Simulation summary

Task: estimate the PBEsol result for BaSrHf2O6 (space group Pmm2) (+3% biaxial strain in the (100) plane, other dimensions held) (remark: doubtful).
Answer: mh* (harmonic average over directions) 1.581 mₑ

Q: What does PBEsol give for Mg3CdZn2O6 (space group Cm) (uniaxial strain ε = +3% along [010]) (remark: doubtful: the differences between the cells may be largely numerical noise or rounding)?
A: The mh* (harmonic average over directions) is 0.938 mₑ.

Task: estimate the PBEsol result for MgZn4S4Se (space group R3m).
Answer: mh* (harmonic average over directions) 0.412 mₑ

Q: What does PBE give for a 2D sheet of BiSbTe3?
A: The mh* (harmonic average over directions) is 0.538 mₑ.

Q: What does PBEsol give for KBiHf2O6 (space group P4/mmm) (remark: doubtful)?
A: The mh* (harmonic average over directions) is 1.712 mₑ.

Experimentally, unstrained Ru2Si3 (orthorhombic, Pbcn) has a hole mass of 7.5 m_e (derived from temperature dependence of transport, Hall mobility and Seebeck).
Task: estimate the PBEsol result for Ru2Si3 (ruthenium sesquisilicide) (space group Pbcn) (+1.8% [001]/[100] shear strain).
Answer: mh* (harmonic average over directions) 0.267 mₑ, E_strain 1.473 meV atom⁻¹ and σ_shear 1.902 GPa

Q: What does r2SCAN give for Na2Pd3Se4 (space group Fddd)?
A: The mh* (harmonic average over directions) is 0.946 mₑ.

Task: estimate the PBE+D3(BJ) result for ordered MoS0.5Se1.5 (space group P3m1) (under uniaxial strain of +3.6% in the [0001] direction, other dimensions fixed).
Answer: mh* (harmonic average over directions) 1.525 mₑ, E_strain 3.602 meV atom⁻¹ and stress along the uniaxial loading direction (positive for tension) 1.741 GPa

Q: What does PBE give for ordered Mg0.5Zn0.5WO4 (space group P2)?
A: The mh* (harmonic average over directions) is 2.416 mₑ.

Q: What does PBEsol give for YScAlN3 (space group P3m1) (remark: doubtful: the gap is so narrow that the bands may be inverted)?
A: The mh* (harmonic average over directions) is 0.423 mₑ.

Task: estimate the PBE result for ordered Mg0.5Cd0.25Zn0.25O (space group Pm).
Answer: mh* (harmonic average over directions) 0.848 mₑ

Task: estimate the PBEsol result for rock-salt barium selenide (uniaxial strain ε = +2.4% along [111]).
Answer: mh* (harmonic average over directions) 0.465 mₑ, E_strain 2.658 meV atom⁻¹ and stress along the uniaxial loading direction (positive for tension) 1.039 GPa

Q: What does PBE+D3(BJ) give for ordered Mo0.75W0.25Se2 (space group Pmm2) (biaxial ε∥ = +1.5%, (010) plane)?
A: The mh* (harmonic average over directions) is 0.816 mₑ, the E_strain is 5.664 meV atom⁻¹ and the average of the two in-plane principal stresses (tension taken as positive) is 3.182 GPa.

Q: What does r2SCAN give for ordered InP0.875As0.125 (space group Cm) (biaxial ε∥ = -3%, (010) plane)?
A: The mh* (harmonic average over directions) is 0.185 mₑ, the E_strain is 20.04 meV atom⁻¹ and the average of the two in-plane principal stresses (tension taken as positive) is -4.114 GPa.

Task: estimate the LDA result for ordered CuIn0.5Al0.5O2 (space group C2/m) (under uniaxial strain of +1.6% in the [010] direction, other dimensions fixed) (remark: doubtful).
Answer: mh* (harmonic average over directions) 2.463 mₑ

Task: estimate the WC result for a 2D sheet of InSbSeTe2 (+6% in-plane biaxial strain).
Answer: mh* (harmonic average over directions) 0.605 mₑ, E_strain 48.31 meV atom⁻¹ and avg. in-plane σ2D (tension > 0) 3.787 N/m